{"compound": "Fe-Co-Pt-Ni compound FeCoPtNi", "space_group": "I-4m2, no. 119", "system": "(100) facet, t_film = 5.5 Å", "method": "GGA-PBEsol", "surface energy σ [J/m²]": 2.66}
{"compound": "AgIn2SbTe2", "space_group": "Cmc21", "system": "(010) surface, 11.8 Å film", "method": "HISS", "remark": "doubtful: it includes the strain energy of another functional's geometry", "surface energy σ [J/m²]": 0.22}
{"compound": "Y-Pd-Zn compound Y3PdZn2", "space_group": "P4/mmm, no. 123", "system": "(110) facet, t_film = 7.5 Å", "method": "GGA-PBEsol", "surface energy σ [J/m²]": 1.22}
{"compound": "Nb-Au compound Nb8Au", "space_group": "I4/mmm, no. 139", "system": "(100) facet, t_film = 9.7 Å", "method": "r2SCAN+SOC", "remark": "doubtful: it includes the strain energy of another functional's geometry", "surface energy σ [J/m²]": 2.94}
{"compound": "Ti3C2O", "space_group": "C2/m", "system": "(010) surface, 4.5 Å film", "method": "DFT-LDA", "remark": "doubtful: it includes the strain energy of another functional's geometry", "surface energy σ [J/m²]": 3.07}
{"compound": "Pt-Cu compound Pt3Cu", "space_group": "R-3m, no. 166", "system": "(11-20) facet, t_film = 5.4 Å", "method": "HSE", "remark": "doubtful: it includes the strain energy of another functional's geometry", "surface energy σ [J/m²]": 2.10}
{"compound": "Zr4CuC2N", "space_group": "R-3m", "system": "(11-20) surface, 4.9 Å film", "method": "DFT-LDA", "remark": "doubtful: it includes the strain energy of another functional's geometry", "surface energy σ [J/m²]": 2.78}
{"compound": "D019 InTi3", "space_group": "P63/mmc, no. 194", "system": "(10-10) facet, t_film = 5.1 Å", "method": "PET-OMat-S (machine-learned potential)", "surface energy σ [J/m²]": 1.46}
{"compound": "ZrTiB4", "space_group": "P6/mmm", "system": "(11-20) surface, 6.2 Å film", "method": "r2SCAN+D3(BJ)", "surface energy σ [J/m²]": 4.18}
{"compound": "MgNiO3 (magnesium nickel oxide)", "space_group": "R-3, no. 148", "system": "(0001) facet, t_film = 13.5 Å", "method": "PET-OMAD-S (machine-learned potential)", "surface energy σ [J/m²]": 0.89}
{"compound": "GdNiAl", "space_group": "P-62m", "system": "(10-10) surface, 5.9 Å film", "method": "GGA-PBEsol", "surface energy σ [J/m²]": 1.54}
{"compound": "Pt8Ge (platinum germanide)", "space_group": "I4/mmm, no. 139", "system": "(100) facet, t_film = 8.3 Å", "method": "r2SCAN+SOC", "remark": "doubtful: it includes the strain energy of another functional's geometry", "surface energy σ [J/m²]": 1.60}